DFT-LDA run on perovskite CaTiO3 with 2 Sn for Ti in 8 formula units, one quasi-random cell, stress-free, space group P21, pseudocubic axes a ≤ b ≤ c (remark: the same calculation in r2SCAN+rVV10 missed its lab check; the cell is polar, so this may be a frozen ferroelectric's response) finished: frequency of the soft mode polarized along a = 42 cm⁻¹, soft-mode frequency (E ∥ b) = 72 cm⁻¹, wavenumber of the soft transverse optical phonon polarised along c = 72 cm⁻¹, ratio of the soft-mode dielectric strength to the ionic permittivity along a = 0.52, proportion of the ionic dielectric response along b arising from the soft phonon = 0.69, relative contribution of the soft mode to the lattice dielectric constant along c = 0.26
DFT-LDA run on (Sc, W) co-doped anatase TiO2 (2 Sc_Ti + 1 W_Ti in 16 f.u.), lowest-energy configuration found, relaxed to zero stress, space group P-4m2, parent anatase axes with a ≤ b (remark: the same calculation in r2SCAN+rVV10 missed its lab check; functionals give different space groups) finished: frequency of the soft mode polarized along a = 77 cm⁻¹, soft-mode frequency (E ∥ b) = 77 cm⁻¹, wavenumber of the soft transverse optical phonon polarised along c = 347 cm⁻¹, ratio of the soft-mode dielectric strength to the ionic permittivity along a = 0.16, proportion of the ionic dielectric response along b arising from the soft phonon = 0.16, relative contribution of the soft mode to the lattice dielectric constant along c = 0.54
GGA-PBEsol run on rutile TiO2 with 2 Ga for Ti and 1 O vacancy in 8 formula units, lowest arrangement found, (110) film clamped to the lattice of SnO2, space group P1, the ideal rutile cell's axes a ≤ b (remark: the same calculation in r2SCAN+rVV10 missed its lab check; for one orientation of the dopants; the cell is polar, so this may be a frozen ferroelectric's response; r2SCAN+rVV10 missed a lab check of how strain shifts anatase's soft mode; undoped rutile TiO2 comes out much too soft) finished: frequency of the soft mode polarized along a = 113 cm⁻¹, soft-mode frequency (E ∥ b) = 79 cm⁻¹, wavenumber of the soft transverse optical phonon polarised along c = 79 cm⁻¹, ratio of the soft-mode dielectric strength to the ionic permittivity along a = 0.15, proportion of the ionic dielectric response along b arising from the soft phonon = 0.10, relative contribution of the soft mode to the lattice dielectric constant along c = 0.12
DFT-LDA run on (La, Al) co-substituted perovskite CaTiO3 (4 La on Ca sites and 4 Al on Ti sites per 8 formula units), SG P1, 1 SQS cell, unstressed, pc axes a ≤ b ≤ c (remark: the same calculation in r2SCAN+rVV10 missed its lab check; the perovskite cell's tilts and polarity may come from its cation order) finished: frequency of the soft mode polarized along a = 155 cm⁻¹, soft-mode frequency (E ∥ b) = 146 cm⁻¹, wavenumber of the soft transverse optical phonon polarised along c = 141 cm⁻¹, ratio of the soft-mode dielectric strength to the ionic permittivity along a = 0.17, proportion of the ionic dielectric response along b arising from the soft phonon = 0.16, relative contribution of the soft mode to the lattice dielectric constant along c = 0.12
GGA-PBEsol run on anatase-phase TiO2 with 2 Ga substituted for Ti and 1 O atom removed in a cell of 16 formula units, lowest-energy configuration found, relaxed to zero stress, space group P2/m, parent anatase axes with a ≤ b (remark: the same calculation in r2SCAN+rVV10 missed its lab check) finished: frequency of the soft mode polarized along a = 256 cm⁻¹, soft-mode frequency (E ∥ b) = 226 cm⁻¹, wavenumber of the soft transverse optical phonon polarised along c = 315 cm⁻¹, ratio of the soft-mode dielectric strength to the ionic permittivity along a = 0.54, proportion of the ionic dielectric response along b arising from the soft phonon = 0.56, relative contribution of the soft mode to the lattice dielectric constant along c = 0.32
DFT-LDA run on Ge-substituted anatase TiO2 (7 Ge on Ti sites per 8 formula units), single SQS, zero stress, space group P-42m, ideal anatase axes with a ≤ b (remark: the same calculation in r2SCAN+rVV10 missed its lab check) finished: frequency of the soft mode polarized along a = 311 cm⁻¹, soft-mode frequency (E ∥ b) = 311 cm⁻¹, wavenumber of the soft transverse optical phonon polarised along c = 493 cm⁻¹, ratio of the soft-mode dielectric strength to the ionic permittivity along a = 0.58, proportion of the ionic dielectric response along b arising from the soft phonon = 0.58, relative contribution of the soft mode to the lattice dielectric constant along c = 0.83
r²SCAN+rVV10 run on perovskite CaTiO3 supercell of 8 formula units with 1 Ti replaced by Ca and 1 O removed, lowest-energy configuration found, zero stress, space group P1, pseudocubic axes with a ≤ b ≤ c (remark: this method missed its lab check; the cell is polar, so this may be a frozen ferroelectric's response) finished: frequency of the soft mode polarized along a = 80 cm⁻¹, soft-mode frequency (E ∥ b) = 65 cm⁻¹, wavenumber of the soft transverse optical phonon polarised along c = 100 cm⁻¹, ratio of the soft-mode dielectric strength to the ionic permittivity along a = 0.24, proportion of the ionic dielectric response along b arising from the soft phonon = 0.09, relative contribution of the soft mode to the lattice dielectric constant along c = 0.28
DFT-LDA run on Y-substituted SrTiO3 perovskite (2 Y replacing Sr, 1 Sr vacancy, 8-f.u. cell), lowest arrangement found, stress-free, space group Pmm2, pseudocubic axes a ≤ b ≤ c (remark: the same calculation in r2SCAN+rVV10 missed its lab check; the cell is polar, so this may be a frozen ferroelectric's response; omits the quantum motion that keeps real SrTiO3 non-polar) finished: frequency of the soft mode polarized along a = 94 cm⁻¹, soft-mode frequency (E ∥ b) = 96 cm⁻¹, wavenumber of the soft transverse optical phonon polarised along c = 173 cm⁻¹, ratio of the soft-mode dielectric strength to the ionic permittivity along a = 0.22, proportion of the ionic dielectric response along b arising from the soft phonon = 0.20, relative contribution of the soft mode to the lattice dielectric constant along c = 0.11
r²SCAN+rVV10 run on perovskite compound LaScO3, Pnma phase, (110) film biaxially strained by -2%, pseudocubic setting with a ≤ b (remark: this method missed its lab check; r2SCAN+rVV10 missed a lab check of how strain shifts anatase's soft mode) finished: frequency of the soft mode polarized along a = 176 cm⁻¹, soft-mode frequency (E ∥ b) = 176 cm⁻¹, wavenumber of the soft transverse optical phonon polarised along c = 158 cm⁻¹, ratio of the soft-mode dielectric strength to the ionic permittivity along a = 0.28, proportion of the ionic dielectric response along b arising from the soft phonon = 0.28, relative contribution of the soft mode to the lattice dielectric constant along c = 0.56
r²SCAN+rVV10 run on Ruddlesden–Popper (RP) compound Sr4Ti3O10, (001) film clamped to the lattice of SrVO3, space group Cmce, the ideal Ruddlesden-Popper cell's axes a ≤ b (remark: this method missed its lab check; r2SCAN+rVV10 missed a lab check of how strain shifts anatase's soft mode) finished: frequency of the soft mode polarized along a = 160 cm⁻¹, soft-mode frequency (E ∥ b) = 160 cm⁻¹, wavenumber of the soft transverse optical phonon polarised along c = 194 cm⁻¹, ratio of the soft-mode dielectric strength to the ionic permittivity along a = 0.24, proportion of the ionic dielectric response along b arising from the soft phonon = 0.24, relative contribution of the soft mode to the lattice dielectric constant along c = 0.41
r²SCAN+rVV10 run on (111)-oriented rock-salt MgO/CaO superlattice, R-3m structure, 1/1 cation layers per period, no external stress, a ≤ b ≤ c in pseudocubic notation (remark: this method missed its lab check) finished: frequency of the soft mode polarized along a = 330 cm⁻¹, soft-mode frequency (E ∥ b) = 330 cm⁻¹, wavenumber of the soft transverse optical phonon polarised along c = 330 cm⁻¹, ratio of the soft-mode dielectric strength to the ionic permittivity along a = 0.67, proportion of the ionic dielectric response along b arising from the soft phonon = 0.67, relative contribution of the soft mode to the lattice dielectric constant along c = 0.67
r²SCAN+rVV10 run on Ruddlesden–Popper (RP) compound Ba3Zr2O7, (001) film at -2% biaxial strain, space group Ccce, the ideal Ruddlesden-Popper cell's axes a ≤ b (remark: this method missed its lab check; r2SCAN+rVV10 missed a lab check of how strain shifts anatase's soft mode) finished: frequency of the soft mode polarized along a = 128 cm⁻¹, soft-mode frequency (E ∥ b) = 128 cm⁻¹, wavenumber of the soft transverse optical phonon polarised along c = 152 cm⁻¹, ratio of the soft-mode dielectric strength to the ionic permittivity along a = 0.20, proportion of the ionic dielectric response along b arising from the soft phonon = 0.20, relative contribution of the soft mode to the lattice dielectric constant along c = 0.38